| formula | functional | remark | result |
|---|---|---|---|
| scission of surface-bound COH into surface-bound OH and a carbon adatom on the Al/Ni termination of NiAl(110) | harmonic transition-state theory on RPBE//rev-vdW-DF2 | - | log10 of the forward rate constant in s⁻¹ at 200 °C 7.4; log10 of the forward rate constant in s⁻¹ at 300 °C 8.3; log10 of the forward rate constant in s⁻¹ at 400 °C 8.9; log10(k_rev/s⁻¹) at 300 °C, per site at unit coverages 2.5 |
| reaction ScCp2Cl* + H* → ScCp2* + HCl* on Al/Sc-terminated Al3Sc(111) | harmonic transition-state theory on rev-vdW-DF2 | this method missed its lab check on barriers; probably too high; no saddle, and the path may rise further | log10 k_fwd (s⁻¹ per site, unit coverages) at 200 °C -7.0; log10 k_fwd (s⁻¹ per site, unit coverages) at 300 °C -3.2; log10 k_fwd (s⁻¹ per site, unit coverages) at 400 °C -0.5; log10(k_rev/s⁻¹) at 300 °C, per site at unit coverages 10.9 |